Calculated properties

Within ωB97M-V//ωB97X-D3(BJ), the gas-phase dissociation n-Si4H10⁺ → Si2H5⁺ + Si2H5 (parent molecule: tetrasilane) (remark: not checked against measurements) is found to have a dissociation energy at 0 K of 1.94 eV.

Within HSE06 ΔSCF on r²SCAN+rVV10 geometries, a surface Mg atom (bonded to 5 O, and to Cl of the adsorbate; 0.3 Å above the adsorbate-free surface's top heavy atom) beside reacted SiMe3Cl (split into C3H9Si (on O) and Cl (on Mg)) on bare MgO(100) (coverage 0.71 per nm²) (remark: its lab check passed, but had no case like this; its calibration, in a metal, may not carry over; other products may be lower) is found to have a core-level Mg 2p3/2 binding energy (from the vacuum level of the adsorbate-free surface, calibrated to one measured line) of 53.45 eV.

Within RPBE-D3//r²SCAN+rVV10, N2H4 adsorbed on the clean, buckled-dimer Ge(100)-p(2×2) surface (coverage 0.78 per nm², intact) (remark: the same calculation in r2SCAN+rVV10 missed its lab check) is found to have an adsorption energy (negative if bound) of -1.07 eV.

Within r²SCAN-D4/SMD//B3LYP-D4, aqueous-phase rupture of the Ge–O linkage in Ge(OH)2F-OSiH3, a cluster mimicking the oxide on SiGe, by HF in the presence of H3O⁺ (3 further explicit waters, etchant at 1 mol/L, its parts already together, associative path) (remark: this method missed its lab check) is found to have a Gibbs energy barrier at 25 °C (largest rise from the reactants or any minimum reached first) of 41.3 kJ/mol and a log10 of the Eyring rate per bond in s⁻¹ (25 °C, 1 mol/L of preassociated etchant) of 5.6.

The mean line of the regular N atoms inside the h-BN in a stack of h-BN on monolayer WSe2 was studied in PBEsol on HSE06+D3(BJ) geometries (remark: one small model of the interface), where its standard deviation over atoms of the initial-state N 1s shift equals 0.00 eV.

Ir single atom + V_Se(top) in free-standing InSe monolayer was studied in rev-vdW-DF2 on r²SCAN+rVV10 geometries (remark: not checked against measurements; a trap on the path costs more to leave; from below, a trap on the path costs more to leave), where its barrier to pass through the sheet from where it lands (from above) equals 1.02 eV and its barrier to pass through the sheet from where it lands (from below) equals 0.50 eV.

A free-standing 2.98 nm thick (001) film of TiSi2 [Fddd] (with a the shortest axis and c the longest, 14 atomic layers, 300 K, current along [1-10]) was studied in RPBE on rescaled r²SCAN geometries (remark: not checked against measurements), where its ballistic conductance per width (Fermi level shifted by -0.2 eV) equals 21.0 G₀/nm, its ballistic conductance per width (Fermi level shifted by -0.1 eV) equals 19.7 G₀/nm, its ballistic conductance per width (Fermi level shifted by +0.1 eV) equals 18.7 G₀/nm and its ballistic conductance per width (Fermi level shifted by +0.2 eV) equals 19.5 G₀/nm.

Within harmonic transition-state theory on optB88-vdW//rev-vdW-DF2, AlH(CH3)2(a) → Al(CH3)2(a) + H(a) on CoAl(110)-Al/Co (remark: the same calculation in rev-vdW-DF2 missed its lab check on barriers; it probably has a faster way to split) is found to have a log10 of the forward rate constant in s⁻¹ (200 °C) of 13.0, a log10 of the forward rate constant in s⁻¹ (300 °C) of 13.1, a log10 of the forward rate constant in s⁻¹ (400 °C) of 13.1, a log10 of the backward rate constant in s⁻¹ (300 °C, per site at unit coverages) of 12.6 and a log10 of the reaction probability per collision from the gas (300 °C) of 0.0.